{"formula": "LaYPS", "sg": "R3m", "xc": "r²SCAN", "reflectance (450 nm) [%]": 27, "reflectance (550 nm) [%]": 19, "reflectance (633 nm) [%]": 8, "reflectance (650 nm) [%]": 6}
{"formula": "Ba2MgRuO6", "sg": "Fm-3m", "xc": "r²SCAN", "reflectance (450 nm) [%]": 29, "reflectance (550 nm) [%]": 29, "reflectance (633 nm) [%]": 33, "reflectance (650 nm) [%]": 32}
{"formula": "VMoIr2", "sg": "P4/mmm", "xc": "r²SCAN", "reflectance (450 nm) [%]": 63, "reflectance (550 nm) [%]": 63, "reflectance (633 nm) [%]": 60, "reflectance (650 nm) [%]": 60}
{"formula": "Hf4C2SbS", "sg": "P-6m2", "xc": "r²SCAN", "reflectance (450 nm) [%]": 44, "reflectance (550 nm) [%]": 50, "reflectance (633 nm) [%]": 57, "reflectance (650 nm) [%]": 58}
{"formula": "NiAuSn", "sg": "Pnma", "xc": "r²SCAN", "reflectance (450 nm) [%]": 54, "reflectance (550 nm) [%]": 51, "reflectance (633 nm) [%]": 56, "reflectance (650 nm) [%]": 57}
{"formula": "Ti3PtAl2N", "sg": "Fd-3m", "xc": "r²SCAN", "reflectance (450 nm) [%]": 40, "reflectance (550 nm) [%]": 47, "reflectance (633 nm) [%]": 56, "reflectance (650 nm) [%]": 57}
{"formula": "LaAgZn2Al", "sg": "Imm2", "xc": "r²SCAN", "reflectance (450 nm) [%]": 51, "reflectance (550 nm) [%]": 57, "reflectance (633 nm) [%]": 58, "reflectance (650 nm) [%]": 59}
{"formula": "Ca2Rh5SnSi2", "sg": "P4/mbm", "xc": "r²SCAN", "reflectance (450 nm) [%]": 44, "reflectance (550 nm) [%]": 52, "reflectance (633 nm) [%]": 56, "reflectance (650 nm) [%]": 56}
{"formula": "TaNiIrGa", "sg": "I-4m2", "xc": "r²SCAN", "reflectance (450 nm) [%]": 52, "reflectance (550 nm) [%]": 57, "reflectance (633 nm) [%]": 57, "reflectance (650 nm) [%]": 56}
{"formula": "Bi3As", "sg": "R3m", "xc": "r²SCAN+rVV10", "reflectance (450 nm) [%]": 77, "reflectance (550 nm) [%]": 75, "reflectance (633 nm) [%]": 70, "reflectance (650 nm) [%]": 69}
{"formula": "LaRhGa2", "sg": "P21/m", "xc": "r²SCAN", "reflectance (450 nm) [%]": 51, "reflectance (550 nm) [%]": 53, "reflectance (633 nm) [%]": 55, "reflectance (650 nm) [%]": 55}
{"formula": "Sc2ZrPt2", "sg": "P4/mbm", "xc": "r²SCAN", "reflectance (450 nm) [%]": 45, "reflectance (550 nm) [%]": 57, "reflectance (633 nm) [%]": 58, "reflectance (650 nm) [%]": 59}